RPBE gives Si [Fd3̄m, no. 227] (stretched along [100] with all other stress components relaxed to a constant 2 GPa hydrostatic tension, stress and strain in excess of their hydrostatic values) a true tensile stress (at 1% tensile strain) of 1.21 GPa, a true tensile stress (at 2.5% tensile strain) of 3.04 GPa, a true tensile stress (at 5% tensile strain) of 6.13 GPa, a true tensile stress (at 7.5% tensile strain) of 9.22 GPa, a true tensile stress (at 10% tensile strain) of 12.2 GPa and a true tensile stress (at 12.5% tensile strain) of 15.1 GPa. DFT-PBEsol predicts that Ir [Fm3̄m, no. 225] (stretched along [111] with all other stress components relaxed to a constant 2 GPa hydrostatic tension, stress and strain in excess of their hydrostatic values) has a true tensile stress (at 1% tensile strain) of 6.46 GPa, a true tensile stress (at 2.5% tensile strain) of 15.2 GPa and a true tensile stress (at 5% tensile strain) of 27.6 GPa. RPBE predicts that Mo [Im3̄m, no. 229] (uniaxial strain εzz, z ⊥ (111), εxx = εyy = εxy = 0) (remark: past the first instability in r2SCAN) has a true tensile stress (at 15% tensile strain) of 32.2 GPa, a true tensile stress (at 18% tensile strain) of 34.8 GPa, a true tensile stress (at 21% tensile strain) of 37.0 GPa, a true tensile stress (at 24% tensile strain) of 38.8 GPa, a true tensile stress (at 27% tensile strain) of 40.0 GPa and a true tensile stress (at 30% tensile strain) of 40.7 GPa. DFT-PBEsol predicts that Rh [Fm3̄m, no. 225] (tensile axis ∥ [100], all other σij = 0) has a true tensile stress (at 1% tensile strain) of 3.45 GPa, a true tensile stress (at 2.5% tensile strain) of 8.42 GPa, a true tensile stress (at 5% tensile strain) of 16.1 GPa, a true tensile stress (at 7.5% tensile strain) of 22.8 GPa and a true tensile stress (at 10% tensile strain) of 28.2 GPa. RPBE predicts that AlN [P63mc] (wurtzite structure, under a constant hydrostatic pressure of 8 GPa, in tension along [0001], other stresses relaxed, stress and strain counted from the hydrostatic state) has a true tensile stress (at 15% tensile strain) of 44.1 GPa, a true tensile stress (at 17.5% tensile strain) of 45.5 GPa, a true tensile stress (at 18.8% tensile strain) of 45.0 GPa and a true tensile stress (at 20% tensile strain) of 43.8 GPa. DFT-r2SCAN gives TiN [Fm3̄m, no. 225] (stretched along [111] with all other stress components relaxed to a constant 2 GPa hydrostatic tension, stress and strain in excess of their hydrostatic values) a true tensile stress (at 1% tensile strain) of 4.50 GPa, a true tensile stress (at 2.5% tensile strain) of 11.1 GPa, a true tensile stress (at 5% tensile strain) of 21.8 GPa, a true tensile stress (at 7.5% tensile strain) of 32.1 GPa, a true tensile stress (at 10% tensile strain) of 41.9 GPa and a true tensile stress (at 12.5% tensile strain) of 51.2 GPa. RPBE predicts that TaN [P6̄m2, no. 187] (isostructural with WC, tensile axis [21̄1̄0], superposed isotropic pressure held at 8 GPa, remaining stresses relaxed, stress and strain with respect to the hydrostatically compressed crystal) has a true tensile stress (at 1% tensile strain) of 5.53 GPa, a true tensile stress (at 2.5% tensile strain) of 13.4 GPa, a true tensile stress (at 5% tensile strain) of 25.3 GPa, a true tensile stress (at 7.5% tensile strain) of 35.2 GPa, a true tensile stress (at 10% tensile strain) of 43.4 GPa and a true tensile stress (at 12.5% tensile strain) of 50.1 GPa. DFT-r2SCAN predicts that Si₃N₄ [P6₃/m, no. 176] (β-Si₃N₄ structure, uniaxial strain perpendicular to (0001), in-plane lattice parameters fixed) has a true tensile stress (at 18% tensile strain) of 58.4 GPa, a true tensile stress (at 21% tensile strain) of 61.1 GPa, a true tensile stress (at 24% tensile strain) of 62.6 GPa, a true tensile stress (at 27% tensile strain) of 63.2 GPa, a true tensile stress (at 30% tensile strain) of 62.9 GPa and a true tensile stress (at 33% tensile strain) of 62.0 GPa.